Simulation summary

Task: estimate the DFT-HSE06 result for B4NP2As (P3m1, No. 156) (at a pressure of 10 GPa).
Answer: calculated smallest direct gap 0.708 eV

Q: What does DFT-PBEsol give for Pd3NiAu2 (P4/mmm, No. 123) (antiferromagnetic order between adjacent (001) planes)?
A: The net magnetic moment is 0.00 μB per atom.

Q: What does OFR2 give for WNi7 (Fm-3m, No. 225) (uniaxial strain ∥ [111]: +2.4%) (remark: doubtful)?
A: The net magnetic moment is 0.19 μB per atom.

Task: estimate the DFT-r2SCAN result for Rb3KCu2Sb2 (Pm).
Answer: mean electron effective mass 0.45 electron masses